With r2SCAN, we obtain for Se_S (site 2 of 4) in NbW₃S₄Te₄ in Pm (1-in-8 replacement) a D(E) averaged from about 0.4 eV below to about 0.4 eV above EF of 0.352 states/eV per atom.

Calculations on Mo_Pt in tetragonal platinum(II) sulfide (12.5% Mo substitution) with PBEsol+SOC (remark: doubtful: the moment doesn't fit the electron count, so bands are partly filled on this k-mesh) yield a total spin magnetic moment of the cell of 3.524 Bohr magnetons, a maximum local spin moment of 2.531 Bohr magnetons and a maximum absolute m_orb over all atomic sites of 0.056 Bohr magnetons.

Calculations on Ta₂Mo₂CN in P3̄m1 with HSEsol yield a D(E) averaged from about 0.4 eV below to about 0.4 eV above EF of 0.419 states/eV per atom.

With HSE06, we obtain for CrPO₅ in P4/n a calculated VBM–CBM gap of 3.36 eV.